First-principles data

compound, space group, case, functional, remark, surface energy [J/m²]
Zr₆GaBi₂ (101̄0), "P6̄2m, No. 189", 13.3-Å-thick slab, DFT-r2SCAN, -, 1.4
CoNi (101̄1), "R3̄m, No. 166", 8.5-Å-thick slab, DFT-HSE06, doubtful: it includes the strain energy of another functional's geometry, 1.6
Mg₂RhAl₃ (101̄0), "P6₃/mmc, No. 194", 4.5-Å-thick slab, DFT-r2SCAN, -, 1.1
SrLaAu3, Cmcm, "(001) surface, 4.6 Å film", HSEsol, doubtful: it includes the strain energy of another functional's geometry, 0.9
Zr₄CN₃ (110), "P4/mmm, No. 123", 9.2-Å-thick slab, DFT-HSE06, doubtful: it includes the strain energy of another functional's geometry, 1.5
HgAlSCl (112̄0), "P3m1, No. 156", 9.1-Å-thick slab, DFT-r2SCAN, -, 0.2
NbW₂Ge₂Si₄ (110), "I4mm, No. 107", 4.6-Å-thick slab, r2SCAN+SOC, doubtful: it includes the strain energy of another functional's geometry, 2.0
Co3Al4, R3m, "(11-20) surface, 5.4 Å film", MEAM (force field), -, 1.5
Sr2FeTaO6, P21/c, "(010) surface, 11.2 Å film", DFT-HSE06, not the ground state, 1.2
ScFeAl₂ (110), "P4/mmm, No. 123", 6.2-Å-thick slab, rMS-RPBEl, doubtful: it includes the strain energy of another functional's geometry, 1.4
Y₃Cu₂ (100), "Cmmm, No. 65", 4.4-Å-thick slab, PET-OMAD-S (machine-learned potential), -, 1.1
argutite (germanium dioxide), -, "(100) facet, 6.6-Å-thick slab", rigid-ion Morse (force field), -, 2.1